| Crystal | Symmetry | System | Functional | Remark | Result |
|---|---|---|---|---|---|
| FZr | Fm-3m | at 10 GPa | PET-OMat-S (machine-learned potential) | - | atomic volume 13.4 Å3/atom |
| IrO2 | Pa-3 | -1% (111) biaxial strain | DFT-PBE | doubtful | DOS within ~0.4 eV of E_F 0.607 states/eV per atom |
| N6Nb5Ta | C2/m | +2% (001) biaxial strain | PET-MAD-S 1.6 (machine-learned potential) | - | strain energy 13.04 meV/atom; half-trace of the in-plane stress tensor (compression negative) 9.107 GPa |
| ScInN2 | R-3m | -1.5% uniaxial strain along [0001] | DFT-PBEsol | - | strain energy 2.651 meV/atom; uniaxial stress (tension positive) -4.739 GPa |
| MoN3TaW | R3 | under biaxial strain of +1.5% in the (0001) plane, other dimensions fixed | DFT-PBE | - | calculated band gap 0.00 eV |
| Ga3PAs2 | P63mc | +1.6% biaxial strain in the (10-10) plane | LAK | - | directionally averaged hole effective mass (harmonic mean) 0.207 m_0 |
| HfTaC2 | P4/mmm | - | DFT-PBEsol | - | incompressibility 301 GPa |
| Al2CuTi | Imm2 | +4.5% [010] uniaxial strain, lateral dimensions fixed | DFT-PBE | - | calculated band gap 0.00 eV |